Calculated properties

Task: estimate the ωB97M-V//ωB97X-D3(BJ) result for the gas-phase dissociative electron attachment e⁻ + BF2(OH) → BF(OH) + F⁻ (remark: not checked against measurements).
Answer: thermochemical threshold at 0 K 3.95 eV

Q: What does transition-state theory on HSE06-D3(BJ)//r2SCAN+rVV10 give for tricarbonyl(trimethylenemethane)ruthenium adsorbed on a full inhibitor layer of (dimethylamino)trimethylsilane (bound by SiMe3(NMe2) + H* → SiC3H9* + C2H7N; 2.8 per nm²), less one molecule per cell, on amorphous SiO2 with 4.1 OH/nm² (cell footprint 1.45 nm², gas pressure set to 10 Pa) (remark: not checked against measurements; one patch of a glass that a learned potential made; the slab has a lower form; with estimated vibrations)?
A: The common logarithm of the fraction of sites occupied by the intact molecule at equilibrium at 250 °C, disregarding reactions is -8.3.

Q: What does a collision-limit estimate on ωB97M-V//PBE0-D3(BJ) give for the gas-phase reaction Zn(tfac)2 → Zn(tfac) + tfac (tfac: trifluoroacetylacetonato) (remark: not checked against measurements)?
A: The maximum possible log10 k∞ at 200 °C, k∞ in s⁻¹ is -25.6, the maximum possible log10 k∞ at 300 °C, k∞ in s⁻¹ is -17.4 and the maximum possible log10 k∞ at 400 °C, k∞ in s⁻¹ is -11.6.

Q: What does optB88-vdW//r2SCAN+rVV10 give for an inhibitor layer of butanoic acid (bound by nPrCOOH + OH* → C4H7O2* + H2O) on amorphous HfO2 with 6.7 OH/nm² (A = 1.19 nm² per cell) (remark: r2SCAN+rVV10 missed its lab check on layers' densities and losses; one patch of a glass that a learned potential made)?
A: The saturated surface coverage, with filling stopped when sites run out or the energy gain per further molecule is more than 1.0 eV below that of the first is 5.9 molecules per nm².

Task: estimate the harmonic transition-state theory on rev-vdW-DF2 result for the reaction Mo(NH2)(CO)* → Mo(NH)(CO)* + H* on Mo/N-terminated β-Mo2N(001) (remark: this method missed its lab check on barriers).
Answer: log10 of the rate constant of the forward reaction in s⁻¹ at 200 °C 1.4, log10 of the rate constant of the forward reaction in s⁻¹ at 300 °C 3.4, log10 of the rate constant of the forward reaction in s⁻¹ at 400 °C 4.9 and 300 °C reverse rate constant per site at unit coverages, log10(k/s⁻¹) 2.0

Task: estimate the r2SCAN ΔSCF on HSE06 geometries result for an O atom (bonded to 1 Si at 1.65 Å and 2 Hf at 2.14 to 2.32 Å; 2.3 Å from the defect's centre; 1.2 Å into the amorphous HfO2 from the interface) at an O vacancy (charge +2; 2.7 Å into the amorphous HfO2 from the interface) in a stack of HfO2 on SiO2 (both amorphous) (remark: atoms' shifts narrowly missed their lab check; one small model of the interface; includes a wider rearrangement of the stack).
Answer: O 1s BE shift (reference: mean peak position inside the amorphous HfO2, defect absent) 2.06 eV

Q: What does RPBE-D3//r2SCAN+rVV10 give for H2S adsorbed on bare tetragonal SrTiO3(001), SrO-ended (coverage 0.83 per nm², intact) (remark: not checked against measurements; the real surface's reconstruction is left out; at best metastable, as a reacted form is lower in r2SCAN+rVV10)?
A: The adsorbate binding energy Eb (more negative = stronger binding) is -0.32 eV.

Task: estimate the DFT-r2SCAN result for Ge (Fd-3m) with As on 3.12% of the Ge sites (1.4×10²¹ cm⁻³) (periodic array of neutral dopants, at the undoped r2SCAN lattice, no spin-orbit coupling, conduction band edge taken at L) (remark: not checked against measurements).
Answer: free-electron density normalized to the dopant density (n/N_dop) 1

Q: What does harmonic transition-state theory on optB88-vdW//rev-vdW-DF2 give for the reaction Ni(tmeda)Cl2* → NiCl2* + tmeda* on Ni/Si-terminated NiSi(111) (tmeda: tetramethylethylenediamine) (remark: the same calculation in rev-vdW-DF2 missed its lab check on barriers; the path may rise further; it probably has a faster way to split; only an estimate, as no saddle converged)?
A: The log10 of the rate constant of the forward reaction in s⁻¹ at 200 °C is 8.5, the log10 of the rate constant of the forward reaction in s⁻¹ at 300 °C is 9.1, the log10 of the rate constant of the forward reaction in s⁻¹ at 400 °C is 9.6, the 300 °C reverse rate constant per site at unit coverages, log10(k/s⁻¹) is -2.1 and the log10 of the reactive sticking coefficient at 300 °C is 0.0.

Task: estimate the ωB97X-D3(BJ) result for the metathesis reaction ZnCl2 + Si2H6 → ZnHCl + SiH3SiH2Cl in the gas phase.
Answer: length of the reacting Zn–Cl bond in the first reactant 2.08 Å, MBO of the reacting Zn–Cl bond in reactant 1 1.10, Zn partial charge in the first reactant (Hirshfeld scheme) 0.56 e, reacting Si-H bond distance in reactant 2 1.49 Å, Mayer bond order of the reacting Si-H bond in the second reactant 0.95 and q(Si) (Hirshfeld, reacting atom of reactant 2) 0.2 e

Task: estimate the optB88-vdW on rev-vdW-DF2 geometries result for an ordered monolayer of the phosphonic acid C4H11O3P (R-PO(OH)2 → RPO3H* + ½ H2, R = butyl) on clean Cu(111) (molecules packed at 3.64 per nm², 1 to a cell) (remark: not checked against measurements).
Answer: reaction energy per molecule relative to the uncoated surface and gas-phase molecules (negative = favorable) -1.79 eV

Q: What does DFT-PBEsol give for zb-ZnO:Be with Be on 50% of cation sites (fully relaxed, single Zn24Be24O48 SQS) (remark: not checked against measurements)?
A: The energy referenced to the wurtzite polymorph is -16.1 meV per formula unit.

Task: estimate the rev-vdW-DF2 result for the decomposition of HCN* into CN* and H* over Si/Ti-terminated TiSi2(131) in the C54 phase (lattice constants ordered a < b < c) (remark: this method missed its lab check; the surface itself rearranges).
Answer: transition-state energy relative to the adsorbed reactant 0.71 eV

Q: What does PBEsol ΔSCF on r2SCAN geometries give for O-site N in rock-salt MgO (charge -1, atom: Mg with 1 N at 2.05 Å and 5 O at 2.14 to 2.15 Å, 2.1 Å from the defect) (remark: such values missed their lab check, which had only other elements; the frozen core may make Mg's shifts 10 to 20% too large)?
A: The EB(Mg 2p) − EB(Mg 2p, perfect crystal) is -0.97 eV.

Q: What does CCSD(T)//ωB97X-D3(BJ) give for gas-phase dissociative attachment (e + InH(OH) → OH + InH⁻) (remark: not checked against measurements)?
A: The thermochemical threshold at 0 K is 2.11 eV.

Task: estimate the LAK on r2SCAN geometries result for an In atom (bonded to 5 O; 3.76 Å from the defect) at interstitial H (charge -1; as H on metal; nearest metals Ga at 1.5 Å, Ga at 2.5 Å, Zn at 2.8 Å, Ga at 3.3 Å and Ga at 3.4 Å) in amorphous InGaZnO4 of low density (5.53 g/cm³) (remark: such values missed their lab check, which had only other elements; a learned potential made the glass; usually not the lowest form at this charge; includes a lasting rearrangement of the glass).
Answer: nuclear quadrupole interaction constant C_Q(¹¹⁵In) 165 MHz

Task: estimate the harmonic transition-state theory on r2SCAN+rVV10//rev-vdW-DF2 result for the reaction Ru(acac)2* + O* → Ru(acac)* + CH3C(O)2CHC(CH3)O* on Ru(0001) (acac: acetylacetonate) (remark: the same calculation in rev-vdW-DF2 missed its lab check on barriers; only an estimate, as no saddle converged).
Answer: base-10 logarithm of the per-site forward rate constant in s⁻¹ at 200 °C and unit coverages -18.0, base-10 logarithm of the per-site forward rate constant in s⁻¹ at 300 °C and unit coverages -11.8, base-10 logarithm of the per-site forward rate constant in s⁻¹ at 400 °C and unit coverages -7.5 and 300 °C reverse rate constant per site at unit coverages, log10(k/s⁻¹) -0.2

Q: What does HSE06 on r2SCAN+rVV10 geometries give for a rutile TiO2/HfO2 (001) superlattice (1 and 1 cation planes in turn, stress-free, space group Cmm2) (remark: not checked against measurements)?
A: The calculated Eg is 4.24 eV.

Q: What does DFT-HSE06 give for a P interstitial in CuAu-ordered GaAlAs2 in P-4m2 (ordered phase of the alloy)?
A: The nearest-neighbour distance dNN of P (neighbour: Ga), charge +1 is 2.24 Å and the nearest-neighbour distance dNN of P (neighbour: Ga), charge -1 is 2.26 Å.

Task: estimate the PBE0-D3(BJ)//ωB97X-D3(BJ) result for gas-phase dissociative attachment (e + AsH2(OH) → OH + AsH2⁻) (remark: not checked against measurements).
Answer: thermochemical threshold at 0 K 2.00 eV

Task: estimate the r2SCAN+rVV10 result for the reaction As-Se + H2O → As-OH + H-Se of one molecule with one As-Se bond in glassy As2Se3 (at one typical 2.43 Å bond of the attacked AsSe3 unit, leaving Se shared by 2 As with a bond angle of 98°, product-state values) (remark: a learned potential made the glass).
Answer: q_Bader(attacked As) 0.94 e, net atomic charge of the leaving Se from Bader analysis -0.10 e, q_Bader(O of the molecule) -1.20 e and Bader charge on the transferred H atom -0.06 e

Task: estimate the ωB97M-V/SMD//B3LYP-D4 result for the intermediate in the aqueous oxidation of the Si-Si bond of Si(OH)F-Si on an edge of a ten-atom cage cut from silicon and capped with H, as on a (100) face (a cluster model of silicon) by peracetic acid (3 further explicit waters, etchant at 1 mol/L, multistep oxidation; at this point: adduct).
Answer: Wiberg bond order between the central Si and the leaving Si 0.86, IAO net charge q(Si) of the central atom 1.18 e and IAO atomic charge on the departing Si atom -0.04 e

Task: estimate the LAK ΔSCF on r2SCAN geometries result for a metal with a share of the trapped electrons at an O vacancy (charge 0) in amorphous In-Zn mixed oxide with a molar In-to-Zn ratio of 1:1 (remark: not checked against measurements; a learned potential made the glass; some sites may ionize in a larger cell; some sites aren't minima in HSE06; some sites include a lasting rearrangement of the glass).
Answer: ΔEB(In 3d) relative to the In average in the defect-free film (mean of the 4 sites coordinated to 5 O) -0.20 eV, Zn 2p XPS binding-energy shift from the element's average in the defect-free film (mean over 8 Zn-occupied sites) 0.10 eV, Zn 2p binding energy minus its mean value in the defect-free film (minimum over 8 Zn sites) -0.26 eV, XPS binding-energy shift of Zn 2p from the zinc average in the defect-free film (highest value among 8 sites where the probed atom is Zn) 0.45 eV and 1σ spread of the Zn 2p core-level binding-energy shift over 8 sites where that atom is Zn 0.25 eV

Task: estimate the DFT-PBEsol result for the band of the rock of NH2 bonded to Al (mixed with the torsion of NH2 bonded to Al; the 2nd highest in wavenumber of 3 such; 2 modes per cell) on AlN(0001), with NH2 on three in four of the top Al atoms and NH3 on the rest (1.0 nm² cell) (remark: not checked against measurements; the slab has an unscreened polarization field; rough, from few k-points).
Answer: integrated IR absorption intensity per cell, summed over both in-plane polarisations 61 km/mol

Q: What does ωB97M-V//ωB97X-D3(BJ) give for H⁻ formation from gaseous InH(NH3) by electron-induced ion-pair dissociation, leaving In(NH3)⁺ (remark: not checked against measurements)?
A: The thermochemical threshold at 0 K is 6.75 eV.

Q: What does PBE0-D3(BJ)//ωB97X-D3(BJ) give for the gas-phase dissociation MoO2EtCl → MoO2Et + Cl (remark: not checked against measurements)?
A: The bond cleavage energy at 0 K is 4.27 eV.

Task: estimate the CCSD(T)//ωB97X-D3(BJ) result for gaseous ZrFCl2 (name: dichlorofluorozirconium).
Answer: IE_v 8.13 eV

Task: estimate the RPBE//rev-vdW-DF2 result for WO3(a) → WO2(a) + O(a) on the W(110) facet (remark: this method puts whole depositions too far uphill).
Answer: energy of reaction with all species adsorbed separately -0.82 eV

Task: estimate the PBEsol on rescaled r2SCAN geometries result for a free-standing 0.84 nm thick (110) film of RhAl in Pm-3m (4 atomic layers, 300 K, current along [1-10]) (remark: not checked against measurements).
Answer: Sharvin conductance per unit width 4.75 G₀/nm, conductance per unit cross-section in the ballistic limit 0.438 ×10¹⁵ S/m², (G_bal/A)/(G_bal/A)_bulk 1.04 and relative conductivity σ/σ_bulk (constant-τ approximation, same τ for both) 0.815

Q: What does RPBE on rescaled r2SCAN geometries give for a free-standing 0.75 nm thick (100) film of RuAl in Pm-3m (5 atomic layers thick, Al-terminated top and bottom, top side covered with 5.6 ordered N adatoms per nm²) (remark: this method missed its lab check on elements' work functions)?
A: The average work function of the top and bottom surfaces is 3.73 eV.

Q: What does DFT-HSE06 give for B on O's site in WO3 in P21/c (on the 4e site with 2 W neighbours at a mean 1.91 Å) (remark: this charge state isn't settled)?
A: The nearest-neighbour distance dNN of B (neighbour: O), charge +5 is 1.34 Å, the off-centre displacement of the B atom at charge +5 is 1.64 Å, the nearest-neighbour distance dNN of B (neighbour: O), charge +4 is 1.36 Å and the off-centre displacement of the B atom at charge +4 is 1.80 Å.

Task: estimate the r2SCAN+rVV10//rev-vdW-DF2 result for an adlayer of NbCp on Si-terminated NbSi2(10-12) (in-plane cell area 1.53 nm²) (remark: not checked against measurements; may be too high, as it was run without spin).
Answer: mean formation energy per adsorbate at 0.7 per nm², against Nb(s), CH4(g) and H2(g) 3.71 eV and mean formation energy per adsorbate at 1.3 per nm², against Nb(s), CH4(g) and H2(g) 3.79 eV